| compound | case | functional | remark | result |
|---|---|---|---|---|
| clean (111) surface of copper | reaction Si(NCO)4 → Si(NCO)3* + NCO*, 0.88 nm² cell, gas at 10 Pa | transition-state theory on optB88-vdW//r²SCAN+rVV10 | r2SCAN+rVV10 missed its lab check on sticking probabilities; a higher saddle may lie on the way; an unconfirmed saddle; the product can fall back, so it assumes a further step that takes 1 s | log10 of the net rate per site in s⁻¹, ignoring competing reactions (150 °C) -8.3; log10 of the net rate per site in s⁻¹, ignoring competing reactions (250 °C) -9.2; log10 of the net rate per site in s⁻¹, ignoring competing reactions (350 °C) -10.0; log10 of the net rate per site in s⁻¹, ignoring competing reactions (450 °C) -10.6 |
| amorphous SiO₂ with 4.1 OH/nm² | reaction O-H* + HfCl4 → O-HfCl3* + HCl at a full inhibitor layer of benzoic acid (bound by PhCOOH + OH* → C7H5O2* + H2O; 3.4 per nm²), less one molecule per cell,, 1.45 nm² cell, gas at 10 Pa | transition-state theory on ωB97M-V//r²SCAN+rVV10 | not checked against measurements; one patch of a glass that a learned potential made; the slab has a lower form; with estimated vibrations | log10 of the net rate per site in s⁻¹, ignoring competing reactions (150 °C) 0.2; log10 of the net rate per site in s⁻¹, ignoring competing reactions (250 °C) 2.7; log10 of the net rate per site in s⁻¹, ignoring competing reactions (350 °C) 3.4 |